Compound & Space group & Method & Remark & Mixing energy relative to Cd₃ZnTe₄ and Hg₃ZnTe₄ in the Amm2 structure [meV/atom] \\
\hline
ordered Cd₀.₂₅Hg₀.₅Zn₀.₂₅Te & Amm2 & rSCAN & doubtful: it includes the strain energy of another functional's geometry & 0.528 \\